Calculated properties

Q: What does LDA on r2SCAN+rVV10 geometries give for a free-standing (001) slab of monoclinic (P21/c) HfO<sub>2</sub> with 6 cation layers (2×1 lateral cell (53 Å²), no adsorbates, 1 substitutional Zr at Hf sites, dopants in cation layer 1 from the surface) (remark: the same calculation in r2SCAN+rVV10 missed its lab check)?
A: The segregation energy from the film's middle (negative if favorable) is -0.157 eV per Zr.